r²SCAN gives an O atom (bonded to 2 In, 1 Ga and 1 Zn; 3.34 Å from the defect) at an O vacancy (charge +2; the missing O was bonded to 1 In and 2 Ga; nearest metals In at 2.5 Å, Ga at 2.6 Å, Ga at 2.8 Å, Zn at 3.3 Å and Zn at 3.3 Å) in amorphous InGaZnO4 of low density (4.75 g/cm³) (remark: not checked against measurements; a learned potential made the glass; without the cell's charged background, about 0.2 eV higher per unit of positive charge; with the core hole its sign may differ) an initial-state ΔBE(O 1s) vs. the O mean in the defect-free film of 0.26 eV and a change in the atom's initial-state O 1s binding energy on introducing the defect of 0.11 eV.